Simulation summary

formula; symmetry; case; method; remark; isotropic ²⁹Si hyperfine parameter A_iso [MHz]; A_dip(²⁹Si) (A∥ = A_iso + 2A_dip) [MHz]
diamond cubic Si; -; nearest-neighbor Crᵢ–Au_Si pair, charge 0, spin 3/2, about C3v symmetry, nucleus: Si with 4 Si at 2.36 Å, 6.07 Å from the atom with the most spin, mean of 6 alike; r2SCAN on HSE06 geometries; "may be spin-contaminated; sensitive to the k-mesh; the isotropic part lacks core polarization"; 6.34; 0.97
3C-SiC; F-43m; Ag on Si's site, 3C polytype, charge +1, spin 1, about C3v symmetry, nucleus: Si with 4 C at 1.85 to 1.88 Å, 1.85 Å from the atom with the most spin, mean of 6 alike; PBEsol on HSE06 geometries; the isotropic part lacks core polarization; 4.83; -0.42